Computed values

Task: estimate the r²SCAN result for Co_W in BaWO₄ (C2/c, monoclinic) (on 1 of 4 sublattice sites) (remark: doubtful).
Answer: theoretical width of the largest electronic gap close to E_F 2.067 eV

Task: estimate the HSE result for Hg_Cd in double perovskite Ba₂CdWO₆ (on 1 of 4 sublattice sites).
Answer: theoretical width of the largest electronic gap close to E_F 4.066 eV and theoretical HOMO-LUMO gap 4.066 eV